First-principles data

amorphous Si₃₀B₈O₇₂ (borosilicate glass, 4 B : 15 Si), one NH3 molecule, at one cell's bottleneck, in a ring of 7 Si, 1 B and 8 O atoms, centred 1.77 Å from the nearest atom of the undisturbed glass, closest contact H to O 2.14 Å | rev-vdW-DF2 on r²SCAN+rVV10 geometries (remark: not checked against measurements; the glass is a bond-switching model; a lower path may be missing) | activation energy for permeation, from the gas phase to the top of the easiest path through the glass: 0.47 eV | diffusion barrier (highest point on the lowest-barrier path through the glass, relative to the lowest-energy site): 1.67 eV
La₂Si₂O₇ glass, one triplet O2 molecule, at one cell's bottleneck, in a ring of 2 La, 2 Si and 4 O atoms, centred 2 Å from the nearest atom of the undisturbed glass, closest contact O to O 2.37 Å | rev-vdW-DF2 on r²SCAN+rVV10 geometries (remark: not checked against measurements; a learned potential made the glass; bonds of the glass change; the search can miss sites where the gas takes an electron or reacts; a lower path may be missing) | activation energy for permeation, from the gas phase to the top of the easiest path through the glass: 1.80 eV | diffusion barrier (highest point on the lowest-barrier path through the glass, relative to the lowest-energy site): 1.66 eV
amorphous SiO2 of ordinary density, built by bond switching, one NO molecule | rev-vdW-DF2 on r²SCAN+rVV10 geometries (remark: not checked against measurements; the glass is a bond-switching model; the search can miss sites where the gas takes an electron or reacts; in some cells one of the path's saddles is unconfirmed, so the barrier may be too low) | overall permeation barrier along the optimal minimum-energy path (MEP) through the glass, referenced to the isolated gas species (5-cell median): 0.53 eV | median diffusion barrier over 5 cells (highest point on the lowest-barrier path through the glass, relative to the lowest-energy site): 0.79 eV
MgAl₂O₄ glass, one He atom, at one cell's bottleneck, in a ring of 3 Al, 1 Mg and 4 O atoms, centred 1.68 Å from the nearest atom of the undisturbed glass, closest contact He to Al 1.93 Å | r²SCAN+rVV10 (remark: not checked against measurements; a learned potential made the glass) | activation energy for permeation, from the gas phase to the top of the easiest path through the glass: 1.55 eV | diffusion barrier (highest point on the lowest-barrier path through the glass, relative to the lowest-energy site): 1.29 eV | zero-point vibrational energy correction to the permeation barrier height: 0.09 eV
TiSi₂O₆ glass, one He atom, at one cell's bottleneck, in a ring of 2 Ti, 4 Si and 6 O atoms, centred 2 Å from the nearest atom of the undisturbed glass, closest contact He to O 2.32 Å | r²SCAN+rVV10 (remark: not checked against measurements; a learned potential made the glass) | activation energy for permeation, from the gas phase to the top of the easiest path through the glass: 0.26 eV | zero-point vibrational energy correction to the permeation barrier height: 0.04 eV
SnO₂ glass, one Ne atom, at one cell's bottleneck, in a ring of 5 Sn and 5 O atoms, centred 1.64 Å from the nearest atom of the undisturbed glass, closest contact Ne to O 2.19 Å | r²SCAN on r²SCAN+rVV10 geometries (remark: not checked against measurements; a learned potential made the glass) | activation energy for permeation, from the gas phase to the top of the easiest path through the glass: 2.88 eV | diffusion barrier (highest point on the lowest-barrier path through the glass, relative to the lowest-energy site): 2.23 eV
LaAlO₃ glass, one H2 molecule, at one cell's bottleneck, in a ring of 2 Al, 4 La and 6 O atoms, centred 1.61 Å from the nearest atom of the undisturbed glass, closest contact H to O 1.61 Å | r²SCAN+rVV10 (remark: not checked against measurements; a learned potential made the glass; bonds of the glass change; for the intact gas, which may also react with the glass) | activation energy for permeation, from the gas phase to the top of the easiest path through the glass: 1.45 eV | diffusion barrier (highest point on the lowest-barrier path through the glass, relative to the lowest-energy site): 1.46 eV | zero-point vibrational energy correction to the permeation barrier height: 0.19 eV
amorphous ZrSiO4, one N2 molecule, at one cell's bottleneck, in a ring of 1 Zr, 6 Si and 7 O atoms, centred 1.69 Å from the nearest atom of the undisturbed glass, closest contact N to O 2.46 Å | r²SCAN on r²SCAN+rVV10 geometries (remark: not checked against measurements; a learned potential made the glass) | activation energy for permeation, from the gas phase to the top of the easiest path through the glass: 2.29 eV | diffusion barrier (highest point on the lowest-barrier path through the glass, relative to the lowest-energy site): 2.20 eV
GeSe₂ glass, one NH3 molecule, at the limiting aperture of a single model cell, centered 2 Å from the closest atom of the undeformed glass, with a nearest contact of 2.40 Å from diffusant H to network Se | rev-vdW-DF2 on r²SCAN+rVV10 geometries (remark: not checked against measurements; a learned potential made the glass; a lower path may be missing; the top is approximate, as no saddle converged) | activation energy for permeation, from the gas phase to the top of the easiest path through the glass: 0.30 eV
CaMgSi₂O₆ glass, one He atom, at the limiting aperture of a single model cell, centered 1.92 Å from the closest atom of the undeformed glass, with a nearest contact of 2.14 Å from diffusant He to network Ca | PBE0-D3(BJ) on r²SCAN+rVV10 geometries (remark: not checked against measurements; a learned potential made the glass; bonds of the glass change; what the saddle joins is unconfirmed; the barrier is only a lower bound for its path) | activation energy for permeation, from the gas phase to the top of the easiest path through the glass: 0.88 eV | diffusion barrier (highest point on the lowest-barrier path through the glass, relative to the lowest-energy site): 0.82 eV
Y₂Si₂O₇ glass, one Kr atom, at one cell's bottleneck, in a ring of 4 Y, 1 Si and 5 O atoms, centred 1.51 Å from the nearest atom of the undisturbed glass, closest contact Kr to O 2.53 Å | rev-vdW-DF2 on r²SCAN+rVV10 geometries (remark: not checked against measurements; a learned potential made the glass; bonds of the glass change; counted from a lower form of the glass; a lower path may be missing) | activation energy for permeation, from the gas phase to the top of the easiest path through the glass: 4.58 eV | diffusion barrier (highest point on the lowest-barrier path through the glass, relative to the lowest-energy site): 3.51 eV
porous methylated silica glass (SiCOH) containing two CH3 groups per three Si (modeled by Si₂₇C₁₈O₄₅H₅₄), one NO molecule, at the limiting aperture of a single model cell, centered 3.03 Å from the closest atom of the undeformed glass, with a nearest contact of 2.99 Å from diffusant O to network H | rev-vdW-DF2 on r²SCAN+rVV10 geometries (remark: not checked against measurements; the glass is a bond-switching model; the search can miss sites where the gas takes an electron or reacts; a lower path may be missing; the top is approximate, as no saddle converged) | activation energy for permeation, from the gas phase to the top of the easiest path through the glass: -0.10 eV | diffusion barrier (highest point on the lowest-barrier path through the glass, relative to the lowest-energy site): 0.13 eV
As₂Se₃ glass, one H2O molecule, at the limiting aperture of a single model cell, centered 2.43 Å from the closest atom of the undeformed glass, with a nearest contact of 2.66 Å from diffusant H to network Se | r²SCAN on r²SCAN+rVV10 geometries (remark: not checked against measurements; a learned potential made the glass; a lower path may be missing) | activation energy for permeation, from the gas phase to the top of the easiest path through the glass: 0.27 eV | diffusion barrier (highest point on the lowest-barrier path through the glass, relative to the lowest-energy site): 0.75 eV
InGaZnO₄ glass, one Kr atom, at the limiting aperture of a single model cell, centered 0.84 Å from the closest atom of the undeformed glass, with a nearest contact of 2.53 Å from diffusant Kr to network Zn | r²SCAN+rVV10 (remark: not checked against measurements; a learned potential made the glass; bonds of the glass change; the gas only turns or shifts at the saddle; one of the path's saddles is unconfirmed, so the barrier may be too low; a lower path may be missing) | activation energy for permeation, from the gas phase to the top of the easiest path through the glass: 5.01 eV | diffusion barrier (highest point on the lowest-barrier path through the glass, relative to the lowest-energy site): 2.83 eV | zero-point vibrational energy correction to the permeation barrier height: 0.02 eV
Hf₂Si₂O₅N₂ glass, one N2 molecule, at one cell's bottleneck, in a ring of 3 Hf, 1 Si, 3 N and 1 O atoms, centred 2.15 Å from the nearest atom of the undisturbed glass, closest contact N to N 2.34 Å | r²SCAN+rVV10 (remark: not checked against measurements; a learned potential made the glass; for the intact gas, which may also react with the glass; the gas is partly an ion, which semilocal DFT favours) | activation energy for permeation, from the gas phase to the top of the easiest path through the glass: 2.62 eV | diffusion barrier (highest point on the lowest-barrier path through the glass, relative to the lowest-energy site): 2.58 eV | zero-point vibrational energy correction to the permeation barrier height: 0.05 eV
Na₂Si₂O₅ glass, one N2 molecule, at the limiting aperture of a single model cell, centered 0.74 Å from the closest atom of the undeformed glass, with a nearest contact of 2.34 Å from diffusant N to network Na | PBE0-D3(BJ) on r²SCAN+rVV10 geometries (remark: not checked against measurements; a learned potential made the glass; bonds of the glass change; what the saddle joins is unconfirmed; the barrier is only a lower bound for its path; one of the path's saddles is unconfirmed, so the barrier may be too low; a lower path may be missing) | activation energy for permeation, from the gas phase to the top of the easiest path through the glass: 1.29 eV | diffusion barrier (highest point on the lowest-barrier path through the glass, relative to the lowest-energy site): 1.32 eV
Ta₃N₅ glass, one He atom, at one cell's bottleneck, in a ring of 4 Ta and 4 N atoms, centred 1.66 Å from the nearest atom of the undisturbed glass, closest contact He to N 1.94 Å | r²SCAN on r²SCAN+rVV10 geometries (remark: not checked against measurements; a learned potential made the glass) | activation energy for permeation, from the gas phase to the top of the easiest path through the glass: 2.01 eV
hydrogenated amorphous silicon, with 10% H (modelled as H12Si108), one Kr atom, at one cell's bottleneck, in a ring of 8 Si atoms, centred 2.17 Å from the nearest atom of the undisturbed glass, closest contact Kr to Si 2.82 Å | r²SCAN on r²SCAN+rVV10 geometries (remark: not checked against measurements; a learned potential made the glass; bonds of the glass change; a lower path may be missing) | activation energy for permeation, from the gas phase to the top of the easiest path through the glass: 5.74 eV | diffusion barrier (highest point on the lowest-barrier path through the glass, relative to the lowest-energy site): 5.57 eV
Nb₂O₅ glass, one H2O molecule, at the limiting aperture of a single model cell, centered 1.68 Å from the closest atom of the undeformed glass, with a nearest contact of 1.69 Å from diffusant H to network O | r²SCAN on r²SCAN+rVV10 geometries (remark: not checked against measurements; a learned potential made the glass; bonds of the glass change; for the intact gas, which may also react with the glass; what the saddle joins is unconfirmed; the barrier is only a lower bound for its path; one of the path's saddles is unconfirmed, so the barrier may be too low; a lower path may be missing) | activation energy for permeation, from the gas phase to the top of the easiest path through the glass: 0.91 eV
SiO₂ (amorphous, Si:OH = 6:1, model formula Si₃₆O₇₅H₆), one NO molecule, at the limiting aperture of a single model cell, centered 1.18 Å from the closest atom of the undeformed glass, with a nearest contact of 2.03 Å from diffusant O to network H | rev-vdW-DF2 on r²SCAN+rVV10 geometries (remark: not checked against measurements; the glass is a bond-switching model; the search can miss sites where the gas takes an electron or reacts; what the saddle joins is unconfirmed; the top is approximate, as no saddle converged) | activation energy for permeation, from the gas phase to the top of the easiest path through the glass: 0.52 eV | diffusion barrier (highest point on the lowest-barrier path through the glass, relative to the lowest-energy site): 0.80 eV
amorphous MgSiO3, one He atom, at one cell's bottleneck, in a ring of 3 Mg, 1 Si and 4 O atoms, centred 2.02 Å from the nearest atom of the undisturbed glass, closest contact He to O 2.15 Å | PBE0-D3(BJ) on r²SCAN+rVV10 geometries (remark: not checked against measurements; a learned potential made the glass) | activation energy for permeation, from the gas phase to the top of the easiest path through the glass: 0.75 eV | diffusion barrier (highest point on the lowest-barrier path through the glass, relative to the lowest-energy site): 0.73 eV
Si₂N₂O glass, one N2 molecule, at one cell's bottleneck, in a ring of 7 Si, 5 N and 2 O atoms, centred 1.54 Å from the nearest atom of the undisturbed glass, closest contact N to O 2.27 Å | r²SCAN+rVV10 (remark: not checked against measurements; a learned potential made the glass; for the intact gas, which may also react with the glass) | activation energy for permeation, from the gas phase to the top of the easiest path through the glass: 4.39 eV | diffusion barrier (highest point on the lowest-barrier path through the glass, relative to the lowest-energy site): 3.81 eV | zero-point vibrational energy correction to the permeation barrier height: 0.07 eV
amorphous GeSe, one H2 molecule, at one cell's bottleneck, in a ring of 11 Ge and 5 Se atoms, centred 2.08 Å from the nearest atom of the undisturbed glass, closest contact H to Se 2.41 Å | rev-vdW-DF2 on r²SCAN+rVV10 geometries (remark: not checked against measurements; a learned potential made the glass) | activation energy for permeation, from the gas phase to the top of the easiest path through the glass: 0.76 eV | diffusion barrier (highest point on the lowest-barrier path through the glass, relative to the lowest-energy site): 0.77 eV
a-SiBCN containing 8 at.% H (Si₂₈B₂₄N₅₄C₈H₁₀ cell), one NO molecule, at one cell's bottleneck, in a ring of 5 Si, 2 B and 7 N atoms, centred 1.27 Å from the nearest atom of the undisturbed glass, closest contact N to H 2.08 Å | rev-vdW-DF2 on r²SCAN+rVV10 geometries (remark: not checked against measurements; the glass is a bond-switching model; the search can miss sites where the gas takes an electron or reacts; for the intact gas, which may also react with the glass) | activation energy for permeation, from the gas phase to the top of the easiest path through the glass: 0.79 eV
amorphous TiO2, one N2 molecule, at one cell's bottleneck, in a ring of 7 Ti and 7 O atoms, centred 1.51 Å from the nearest atom of the undisturbed glass, closest contact N to Ti 2.21 Å | rev-vdW-DF2 on r²SCAN+rVV10 geometries (remark: not checked against measurements; a learned potential made the glass; bonds of the glass change; a lower path may be missing) | activation energy for permeation, from the gas phase to the top of the easiest path through the glass: 3.79 eV | diffusion barrier (highest point on the lowest-barrier path through the glass, relative to the lowest-energy site): 2.56 eV
a-SiCN:H with 21 at.% H (modeled as Si₄₆N₃₂C₂₆H₂₈), one Ar atom, at one cell's bottleneck, in a ring of 10 Si, 6 C and 4 N atoms, centred 1.69 Å from the nearest atom of the undisturbed glass, closest contact Ar to H 2.24 Å | r²SCAN+rVV10 (remark: not checked against measurements; the glass is a bond-switching model) | activation energy for permeation, from the gas phase to the top of the easiest path through the glass: 0.82 eV | diffusion barrier (highest point on the lowest-barrier path through the glass, relative to the lowest-energy site): 1.00 eV | zero-point vibrational energy correction to the permeation barrier height: 0.02 eV
amorphous GeS2, one HF molecule, at one cell's bottleneck, centred 2.71 Å from the nearest atom of the undisturbed glass, closest contact H to S 2.42 Å | PBE0-D3(BJ) on r²SCAN+rVV10 geometries (remark: not checked against measurements; a learned potential made the glass) | activation energy for permeation, from the gas phase to the top of the easiest path through the glass: -0.04 eV | diffusion barrier (highest point on the lowest-barrier path through the glass, relative to the lowest-energy site): 0.36 eV
amorphous Sc2O3, one H2 molecule | r²SCAN+rVV10 (remark: not checked against measurements; a learned potential made the glass; for the intact gas, which may also react with the glass; in some cells the top is approximate, as no saddle converged, or a lower path may be missing) | overall permeation barrier along the optimal minimum-energy path (MEP) through the glass, referenced to the isolated gas species (5-cell median): 1.91 eV | ZPE-corrected permeation barrier (highest point on the lowest-barrier path through the glass, relative to the free gas, median of 5 cells): 2.17 eV | median diffusion barrier over 5 cells (highest point on the lowest-barrier path through the glass, relative to the lowest-energy site): 1.36 eV | E_top − E_site for diffusion, ZPE included (highest point of the easiest path through the glass above the lowest-energy site, 5-cell median): 1.37 eV
amorphous Zr2Al2O7, one Ar atom | rev-vdW-DF2 on r²SCAN+rVV10 geometries (remark: not checked against measurements; a learned potential made the glass; in some cells a lower path may be missing, or one of the path's saddles is unconfirmed, so the barrier may be too low) | overall permeation barrier along the optimal minimum-energy path (MEP) through the glass, referenced to the isolated gas species (5-cell median): 5.59 eV | median diffusion barrier over 5 cells (highest point on the lowest-barrier path through the glass, relative to the lowest-energy site): 4.07 eV
WO₃ glass, one H2 molecule | r²SCAN+rVV10 (remark: not checked against measurements; a learned potential made the glass; its cells are open ones, with large voids; in some cells a lower path may be missing, or the top is approximate, as no saddle converged) | overall permeation barrier along the optimal minimum-energy path (MEP) through the glass, referenced to the isolated gas species (3-cell median): -0.05 eV | ZPE-corrected permeation barrier (highest point on the lowest-barrier path through the glass, relative to the free gas, median of 3 cells): -0.02 eV
GeO₂ glass, one HF molecule, at the limiting aperture of a single model cell, centered 3.02 Å from the closest atom of the undeformed glass, with a nearest contact of 2.35 Å from diffusant H to network O | r²SCAN on r²SCAN+rVV10 geometries (remark: not checked against measurements; a learned potential made the glass; a lower path may be missing) | activation energy for permeation, from the gas phase to the top of the easiest path through the glass: -0.18 eV | diffusion barrier (highest point on the lowest-barrier path through the glass, relative to the lowest-energy site): 0.39 eV
Al₂SiO₅ glass, one Kr atom | rev-vdW-DF2 on r²SCAN+rVV10 geometries (remark: not checked against measurements; a learned potential made the glass; in some cells one of the path's saddles is unconfirmed, so the barrier may be too low) | overall permeation barrier along the optimal minimum-energy path (MEP) through the glass, referenced to the isolated gas species (5-cell median): 3.74 eV